Computed values

Formula  Symmetry  Case  Theory  Cell volume per atom [Å³ per atom]
V2Ti3N4  C2/m  at 8 GPa  SOGGA  9
AlWF6  Fm-3m  -  DFT (PBEsol)  14